Simulation summary

- Si2CN4 [Aea2]: HSE06 distance from nitrogen to the furthest atom in its first coordination sphere 1.729 Å
- Sc2AlGaN4 [Pm], at 10 GPa: PBEsol distance from nitrogen to the furthest atom in its first coordination sphere 2.186 Å, relative change in volume ΔV/V0 -8.987 %
- orthorhombic Ta3N5: r2SCAN distance from nitrogen to the furthest atom in its first coordination sphere 2.265 Å
- CH3SiNO [Pnma], -1% biaxial strain in the (001) plane: HSE06+D3 distance from nitrogen to the furthest atom in its first coordination sphere 1.191 Å, strain along the (001) plane normal 0.089 %
- C6H5ClN2 [P-1], at 2 GPa: r2SCAN+D3(BJ) distance from nitrogen to the furthest atom in its first coordination sphere 1.154 Å, relative change in volume ΔV/V0 -10.62 %
- AgC2N3 [Pnma], -1.2% biaxial strain in the (100) plane: r2SCAN distance from nitrogen to the furthest atom in its first coordination sphere 1.287 Å, strain along the (100) plane normal 0.756 %
- C10H7F2N3O [P-1]: HSE06+D3 distance from nitrogen to the furthest atom in its first coordination sphere 1.434 Å
- ordered Ta0.5Nb0.5N [Imm2]: PBEsol distance from nitrogen to the furthest atom in its first coordination sphere 2.262 Å
- C12H12N2Te2 [P-1], +3% uniaxial strain along [001]: r2SCAN+D3(BJ) distance from nitrogen to the furthest atom in its first coordination sphere 1.339 Å, mean ε_trans -0.992 %
- AlGa2N3 [Cmc21], -1.5% uniaxial strain along [001]: PBEsol distance from nitrogen to the furthest atom in its first coordination sphere 1.947 Å, mean ε_trans 0.312 %
- Sc3HfN4 [Cmmm]: r2SCAN distance from nitrogen to the furthest atom in its first coordination sphere 2.282 Å
- In5N2Sb3 [Imm2]: r2SCAN distance from nitrogen to the furthest atom in its first coordination sphere 2.243 Å
- C7H9N [C2/c], at 6 GPa: HSE06+D3 distance from nitrogen to the furthest atom in its first coordination sphere 1.325 Å, relative change in volume ΔV/V0 -22.82 %
- HgN6 [P21/c], +0.75% biaxial strain in the (100) plane: rev-vdW-DF2 distance from nitrogen to the furthest atom in its first coordination sphere 1.231 Å, strain along the (100) plane normal -0.942 %
- V3WCN2 [Imm2], +2.4% biaxial strain in the (010) plane: r2SCAN distance from nitrogen to the furthest atom in its first coordination sphere 2.178 Å, strain along the (010) plane normal -0.835 %
- YZrNO2 [I212121], at 4 GPa: HSE06 distance from nitrogen to the furthest atom in its first coordination sphere 2.310 Å, relative change in volume ΔV/V0 -2.066 %
- CH7N7O4 [Pc], -0.75% biaxial strain in the (001) plane: HSE06+D3 distance from nitrogen to the furthest atom in its first coordination sphere 1.361 Å, strain along the (001) plane normal 1.049 %
- ordered Zr0.25Ti1.75N [Amm2]: r2SCAN distance from nitrogen to the furthest atom in its first coordination sphere 2.205 Å
- Mg2Fe2Ge2N [C2/m], +1.5% biaxial strain in the (010) plane: r2SCAN distance from nitrogen to the furthest atom in its first coordination sphere 1.727 Å, strain along the (010) plane normal -2.146 %
- C8H9NSe [P-1], -0.75% biaxial strain in the (001) plane: rVV10 distance from nitrogen to the furthest atom in its first coordination sphere 1.041 Å, strain along the (001) plane normal 1.193 %
- C4H7I2NS2 [Cc]: r2SCAN distance from nitrogen to the furthest atom in its first coordination sphere 1.463 Å
- C5H4N2O2 [P21/m], -3% uniaxial strain along [010]: HSE06+D3 distance from nitrogen to the furthest atom in its first coordination sphere 1.332 Å, mean ε_trans 0.041 %
- C9H5N [P-1], at 1 GPa: r2SCAN+D3(BJ) distance from nitrogen to the furthest atom in its first coordination sphere 1.336 Å, relative change in volume ΔV/V0 -7.626 %
- In4GaAlN3As3 [Cm], at 10 GPa: r2SCAN distance from nitrogen to the furthest atom in its first coordination sphere 2.271 Å, relative change in volume ΔV/V0 -8.977 %